Simulation summary

LDA predicts that Sc2SeS in R3m has an E_form of -1.99 eV/atom.

PET-OMat-S (machine-learned potential) predicts that V2W in I4/mmm, no. 139 has an E_form of -0.05 eV/atom.

PBEsol predicts that BaAgSb in P63/mmc, no. 194 has an E_form of -0.79 eV/atom.

HSE06 predicts that Li2CdSnTe4 in I-42m, no. 121 has an E_form of -0.68 eV/atom.